Computed values

gaseous Ru(Me-amd)I(CO)2, Me-amd: N,N'-dimethylacetamidinate by ωB97X-V => μ 7.02 D
amorphous In-Ga-Zn oxide (In:Ga:Zn = 3:1:2), O atom (bonded to 1 In, 1 Ga and 2 Zn; 2.83 Å from the defect) at an O vacancy with one H 3.6 Å away (charge -1; as H on metal; the missing O was bonded to 3 In and 1 Ga; the metals nearest to the vacant site are Zn at 1.5 Å, Ga at 1.6 Å, In at 2.5 Å, Zn at 2.8 Å and Zn at 3.5 Å) by LAK on r²SCAN geometries (remark: such values missed their lab check; a learned potential made the glass; it may ionize in a larger cell; metals trap two of the electrons, and in HSE06 such forms are almost never as stable as charge +1) => ¹⁷O C_Q -2.05 MHz
wet chemical oxidation of the Si-Si bond of SiH(SiH3)(OH)-SiH3 (Si cluster model) with aqueous H2SO5, 3 further explicit waters, etchant at 1 mol/L, its parts already together, multistep oxidation by ωB97M-V/SMD//B3LYP-D4 (remark: this method missed its lab check; probably too high, as this functional overestimates saddles with a long O-O bond) => Gibbs energy of the second transition state relative to the separated reactants (2 Si-O bonds form, Si-Si breaks, O-O breaks and H transfer, 25 °C) 92.0 kJ/mol
4H-SiC, nearest-neighbor Al_Si–V_Si pair, on the hexagonal site of Si and the quasi-cubic site of Si, net spin 1 μB at charge 0 and 2 μB at charge -1, in a metastable form at charge 0 by HISS (remark: the same atoms are lower as another defect; may be a broken-symmetry spin state; the spin is unsure; the pair isn't bound at some charges) => total mass-weighted distortion ΔQ (0/-1) 1.02 amu^½ Å, largest single-atom relaxation between charge states 0 and -1 0.20 Å
Os2Al3 (space group No. 139), isolated 0.44 nm thick (110) slab, 2 atomic layers, 300 K, current along [1-10] by PBEsol + non-self-consistent spin-orbit coupling on rescaled r²SCAN geometries (remark: not checked against measurements) => ballistic conductance normalised to width 2.25 G₀/nm, Sharvin conductance per unit area 0.396 ×10¹⁵ S/m², ballistic conductance per unit area normalised by its bulk value 0.715, bulk-normalized conductivity (CRTA, same τ as bulk) 0.284
NH2/NH-terminated β-Si3N4(10-10) (4.5/4.5 per nm²) after swapping 0.8 NH2 per nm² for F, 1.32 nm² cell by r²SCAN+rVV10 => back bonds broken per computational cell 0
solid C6H12BNO3 (SMILES C1C[N+]23CCO[B-]2(O1)OCC3), molecular crystal, space group Pca21, 4 formula units per primitive cell by r²SCAN+rVV10//rev-vdW-DF2 (remark: the same calculation in rev-vdW-DF2 missed its lab check on differences between like compounds; the molecule's bonding changes as it leaves the crystal) => static sublimation energy without vibrational contributions 130.2 kJ mol⁻¹, Δ_subH at 298 K 123.2 kJ mol⁻¹
ordered In0.5Ga0.5As, As primary knock-on atom (PKA), CuAu-ordered zinc blende structure, bonded to 2 Ga and 2 In, 144-atom cell at 0 K, kicked along [0.53 -1 -0.79], 57° from pointing at a bonded neighbour, on a line that passes 1.5 Å from the In atom 4.7 Å ahead, one trajectory after a recoil of 11.9 eV by HSE06 on r²SCAN geometries (remark: not checked against measurements) => total formation energy of the relaxed residual defects 6.42 eV